ordered Ta1.5Nb0.5CoSi2 (C2) / r²SCAN / ΔHf: -0.65 eV/atom
intermetallic V4CuAgGa2 (Pm) / r²SCAN+D3(BJ) / ΔHf: -0.06 eV/atom